DFT results

Compound  Space group  Case  Theory  Result
LiNbS3  R-3  -0.75% uniaxial strain along [1-100]  DFT (PBEsol)  volume per atom 18.8 Å3/atom
CHfN2Ta2  P3m1  -  DFT (PBEsol)  calculated density 14.64 g/cm^3; mean distance to the closest neighbouring atom 2.203 angstrom; lattice parameter a 3.139 angstrom; c-axis length 7.712 angstrom; average distance from the Ta site to its 6 nearest neighbors 2.206 angstrom
Si4WZr  Amm2  -  DFT (PBE)  electronic density of states near the Fermi level (within about 0.2 eV) 0.487 states/eV per atom
O7TlV3  P21/m  -  PBE+U  ΔEf -2.19 eV atom⁻¹